Calculated properties

compound & space group & case & functional & remark & result \\
\hline
Ba$_{2}$ZrRuO$_{6}$ & C2/m, monoclinic & - & PBE & - & net magnetic moment 0.20 μB/atom \\
layered hexagonal aluminium nitride(0001) surface & - & d$_{slab}$ = 8.4 Å & PBE & - & mean distance to the nearest neighbour 1.914 Å; distance between the film's outermost nuclei 6.356 Å; shortest distance between two atoms 1.912 Å \\
Li$_{3}$PS$_{2}$Se$_{2}$ & Fmm2, orthorhombic & neutral sulfur-on-selenium antisite (SSe), supercell size: 32 atoms, reference: pure elements & rev-vdW-DF2 & doubtful: it includes the strain energy of another functional's geometry & formation energy -0.56 eV \\
Ag$_{2}$NiSn(100) surface & P4/nmm, tetragonal & d$_{slab}$ = 8.3 Å & PBE & doubtful: it includes the strain energy of another functional's geometry & surface energy 0.77 J/m2 \\
Sn$_{2}$CGe & R3m, rhombohedral & - & PBEsol & - & density of states within about 0.4 eV of the Fermi level 0.215 states/eV per atom \\
YScN$_{2}$ & - & (110)-oriented slab, ≈10-Å-thick layer, film plane {100} in the underlying cubic frame, outermost Y exchanged for Ga & PBEsol & - & ionization energy 4.80 eV \\
CaCd$_{2}$As$_{2}$(11$\bar{2}$0) surface & P$\bar{3}$m1, trigonal & d$_{slab}$ = 6.7 Å & HSE06@PBE & - & ionization energy 4.71 eV \\
BiSbSe$_{3}$ & Pnma, orthorhombic & - & PET-OMat-S (machine-learned potential) & - & formation energy -0.31 eV/atom \\
TiNbN$_{2}$(001) surface & I4$_{1}$/amd, tetragonal & d$_{slab}$ = 8.6 Å & PBEsol & - & work function 2.95 eV \\
ScAlN$_{2}$(001) surface & I4$_{1}$/amd, tetragonal & d$_{slab}$ = 8.3 Å & PBE & - & ionization energy 3.67 eV \\
Fe$_{2}$CoNi(110) surface & Pmmm, orthorhombic & d$_{slab}$ = 8.2 Å & PBEsol & - & work function 4.80 eV \\
antimony(III) iodide & P$\bar{3}$1m, trigonal & neutral lithium at an interstitial site ($\mathrm{Li_{i}}$), 24 atoms/cell & PBE+D3(BJ) & - & largest shift of a host atom 0.095 Å \\
C40 tantalum disilicide(0001) surface & P6$_{2}$22, hexagonal & d$_{slab}$ = 6.6 Å & SevenNet-l3i5 (machine-learned potential) & - & surface energy 1.73 J/m2 \\
Ca$_{3}$Ag$_{3}$AsP$_{2}$ & P$\bar{6}$, hexagonal & - & PET-MAD-S 1.6 (machine-learned potential) & - & volume 20.4 Å³/atom \\
HfZr$_{4}$CN$_{4}$ & C2/m, monoclinic & - & PBE & - & density of states within about 0.4 eV of the Fermi level 0.277 states/eV per atom \\
IrAl$_{3}$ & C2/m, monoclinic & - & PBEsol & - & shortest distance between two atoms 2.583 Å \\